[r²SCAN+U] Cs2BiPuO6 [Fm-3m]: magnitude of the O quadrupole coupling constant = 5.31 MHz, highest ν_NQR(O) = 1.59 MHz
[r2SCAN] BaMgZnO3 [Cmcm]: magnitude of the Mg quadrupole coupling constant = 5.64 MHz, highest ν_NQR(Mg) = 1.69 MHz, zz component of the Zn electric-field-gradient tensor in its principal axis system = 1.62 ×10²¹ V/m², EFG asymmetry (Zn) = 0.15, magnitude of the Zn quadrupole coupling constant = 4.77 MHz, highest ν_NQR(Zn) = 1.42 MHz